ωB97M-V without VV10//ωB97X-D3(BJ) predicts that gaseous In(NMe2) (name: (dimethylamido)indium) (remark: not checked against measurements) has a mean electronic polarisability at zero frequency of 12.5 Å³.
HSE06-D3(BJ)//r²SCAN+rVV10 predicts that the etch step (*Si)2(*SiCl)SiCl → the surface without it + SiCl2(g) (SiCl2 leaving, with its neighbour's Cl; biaxially strained by -2%) on Si(100)-(2×1), with one Cl on each dimer atom (1.14 nm² cell) (remark: r2SCAN+rVV10 missed its lab check on barriers; for the first to leave a perfect terrace) has an activation energy of 4.82 eV and an overall energy barrier (largest increase from any state to a subsequent one, including desorption) of 5.45 eV.
RPBE//rev-vdW-DF2 predicts that the elementary step CC(CF3)O* + * → CF3CO* + C* on Rh(211) (remark: not checked against measurements) has a surface reaction energy ΔE, each adsorbate in its own cell of -0.16 eV.
r²SCAN molecular dynamics predicts that a recoiling Si atom in Si3N4 (β-Si3N4 structure, bonded to 4 N, 182-atom cell at 0 K, kicked along [0.23 0.03 -0.26 1], 60° from pointing at a bonded neighbour, on a line that passes 1.2 Å from the N atom 3.4 Å ahead, one trajectory after a recoil of 35.7 eV) has a final N_vac(N) of 0.00, a final N_vac(Si) of 1, a total number of atoms left in interstitial, off-lattice or antisite positions of 2, a N_repl (same-species replacements) of 0.00 and a final displacement of the primary knock-on atom of 3.6 Å.